Calculated properties

- tetragonal strontium stannate in I4/mcm, under uniaxial strain of -2.4% in the [110] direction: DFT (PBEsol) (remark: doubtful) hole effective mass mh* harmonically averaged over directions 1.559 mₑ
- C6H18Cl4P2Si in P21/c, at 2 GPa: PBEsol+D3 (remark: doubtful) hole effective mass mh* harmonically averaged over directions 3.517 mₑ
- K4Ag3AuZr2S8 in C2, under uniaxial strain of -0.8% in the [001] direction: r2SCAN meta-GGA (remark: doubtful) hole effective mass mh* harmonically averaged over directions 0.801 mₑ
- CSe2 (carbon diselenide) in Pa-3: mBJ hole effective mass mh* harmonically averaged over directions 1.398 mₑ
- MgPb2Zn3Te6 in P3m1, same cell size and shape as MgHg2Zn3Te6: r2SCAN meta-GGA (remark: doubtful) hole effective mass mh* harmonically averaged over directions 0.421 mₑ
- K2NiF4-type calcium orthogermanate: SCAN hole effective mass mh* harmonically averaged over directions 1.282 mₑ, median energy of optical transitions 9.832 eV
- Ti2SiGeO8 in Pmma: N12 hole effective mass mh* harmonically averaged over directions 1.922 mₑ
- wurtzite gallium arsenide in P63mc, under +1.8% shear between [0001] and [1-100]: r2SCAN meta-GGA hole effective mass mh* harmonically averaged over directions 0.138 mₑ, median energy of optical transitions 4.146 eV, strain energy 0.864 meV atom⁻¹, σ_shear 0.681 GPa [measured: unstrained GaAs (F-43m): hole mass 0.5 m_e (averaged)]
- hexagonal β-CuCNS, under uniaxial strain of -2.4% in the [1-100] direction: WC hole effective mass mh* harmonically averaged over directions 0.750 mₑ, strain energy 1.327 meV atom⁻¹
- LiLa2RuO6 in P21/c, +1.2% biaxial strain in the (001) plane: DFT (PBEsol) (remark: doubtful: the gap is so narrow that the bands may be inverted) hole effective mass mh* harmonically averaged over directions 2.162 mₑ
- SnCl2F in I4/mmm, at 6 GPa: HSE06 hybrid DFT (remark: doubtful) hole effective mass mh* harmonically averaged over directions 0.399 mₑ
- BeSe (beryllium selenide) in P-3m1: LMBJ hole effective mass mh* harmonically averaged over directions 0.552 mₑ